First-principles data

compound; space group; functional; remark; energy of mixing from Ti6AlSn and Ti6AlPb in the P-3m1 structure [meV/atom]
Ti12Al2SnPb; P3m1; vdW-DF3-opt1; doubtful: it includes the strain energy of another functional's geometry; 0.683